Computed values

Calculations on trigonal InO6PuRh (#163) with HSE yield a calculated band gap of 1.8 eV.

With r2SCAN+rVV10, we obtain for triclinic magnesium hexafluoroarsenate (#2) a gap slope with pressure of 39.4 meV/GPa, a calculated gap slope with log volume of -0.99 eV, a calculated least direct gap slope with log volume of -0.99 eV and a hydrostatic bulk modulus of 25.0 GPa.

Calculations on Cu4Zn5Ga (C2/m) with r²SCAN yield a permittivity at 633 nm (ε1) of -20 and a permittivity at 633 nm (ε2) of 17.

Calculations on the 189Os nuclear gamma resonance (NGR) spectrum of orthorhombic B2LaOs2 (#70) with r²SCAN yield an isomer shift against a source of ¹⁸⁹Ir (Os) of -0.88 mm/s.